First-principles data

Calculations on an isolated 1.84 nm thick (100) slab of NbP (niobium phosphide) (space group I41md) (11-atomic-layer-thick film) with PBEsol on rescaled r²SCAN geometries (remark: not checked against measurements) yield a per-atom excess energy E_exc vs. bulk (0 K) of 0.315 eV/atom and an energy relative to bulk, normalised to the nominal surface area (T = 0 K) of 2.94 J/m2.
Calculations on an isolated 1.9 nm thick (10-11) slab of Re (rhenium) (space group P63/mmc) (18 atomic layers thick, outermost Re layer on each side 0.35 Å from the subsurface layer before relaxation) with PBEsol on rescaled r²SCAN geometries (remark: not checked against measurements) yield a per-atom excess energy E_exc vs. bulk (0 K) of 0.357 eV/atom and an energy relative to bulk, normalised to the nominal surface area (T = 0 K) of 3.71 J/m2.